1. rock-salt SnSb in Fm-3m: r²SCAN density of states within about 0.2 eV of the Fermi level 0.389 states/eV per atom, mean Fermi velocity 14.43 10⁵ m/s
2. orthorhombic Co2SrCO in Fmmm: GGA-PBE density of states within about 0.2 eV of the Fermi level 0.455 states/eV per atom, spin polarisation near the Fermi level -2.39 %, largest spin moment on one atom 0.133 μB
3. cubic elemental silver in Fm-3m: PBE+rVV10L density of states within about 0.2 eV of the Fermi level 0.270 states/eV per atom, mean Fermi velocity 14.02 10⁵ m/s, shear modulus (Hill average) 30.89 GPa, Young's modulus (Hill average) 84.16 GPa, elastic constant C11 123.6 GPa, elastic constant C12 90.93 GPa; vs experiment: shear modulus 30 GPa (fcc), Young's modulus 82.7 GPa (isotropic), C11 122 GPa (cubic, 298 K), C12 90 GPa (fcc, single crystal)
4. tetragonal MoTa2C3 in I4/mmm: GGA-PBE density of states within about 0.2 eV of the Fermi level 0.380 states/eV per atom
5. Bi in Im-3m: GGA-PBEsol density of states within about 0.2 eV of the Fermi level 0.643 states/eV per atom, mean Fermi velocity 13.74 10⁵ m/s
6. hexagonal Ir3LaSi2 in P6/mmm: GGA-PBEsol density of states within about 0.2 eV of the Fermi level 0.317 states/eV per atom
7. Cd3SSeTe in P3m1: LDA+SOC density of states within about 0.2 eV of the Fermi level 0.234 states/eV per atom
8. rhombohedral Al2NP in R-3m: WC density of states within about 0.2 eV of the Fermi level 0.206 states/eV per atom, mean Fermi velocity 8.166 10⁵ m/s
9. orthorhombic PbSi4CGe4 in Imm2: RPBE (remark: doubtful) density of states within about 0.2 eV of the Fermi level 0.140 states/eV per atom
10. Co3Pd in Imm2: LDA density of states within about 0.2 eV of the Fermi level 0.905 states/eV per atom, mean Fermi velocity 3.317 10⁵ m/s, spin polarisation near the Fermi level -68.08 %, largest spin moment on one atom 1.731 μB
11. rhombohedral ZrHf4C4O in R3m, uniaxial strain ε = +0.8% along [1-100]: optB88-vdW density of states within about 0.2 eV of the Fermi level 0.274 states/eV per atom
12. rhombohedral NiCo in R-3m: LDA density of states within about 0.2 eV of the Fermi level 1.094 states/eV per atom, mean Fermi velocity 3.378 10⁵ m/s, spin polarisation near the Fermi level -69.27 %, largest spin moment on one atom 1.587 μB; vs experiment: NiCo (Fm-3m): ordered moment 1.8 μB (for Co, neutron diffraction)